First-principles data

- Ga$_{3}$Al$_{3}$P$_{2}$As$_{4}$ in P3m1, +1.12% shear deformation between [1$\bar{1}$00] and [0001]: HSE06@PBE computed band gap 1.76 eV